DFT-r2SCAN gives Rh₅SnSi (P4/mmm) a Rh 4d partial density of states at the Fermi level per eV per Rh atom of 0.83, a Sn 5s partial density of states at the Fermi level per eV per Sn atom of 0.10, a Sn 5p partial density of states at the Fermi level per eV per Sn atom of 0.17 and a Si 3p partial density of states at the Fermi level per eV per Si atom of 0.28.
DFT-r2SCAN predicts that Y₃Sc (Pmmn) has an Y 4d partial density of states at the Fermi level per eV per Y atom of 0.75 and a Sc 3d partial density of states at the Fermi level per eV per Sc atom of 0.85.